We ran VASP (PBE) on Au/Pd(100) (T = 365 K, F = 0.1 ML/s) and found that its descent barrier is 0.497 eV, its log10 of the islands per cm² is 12.40, its seed left bare at 1 ML is 1.62 % and its atoms swapped into the seed is 0.0 %.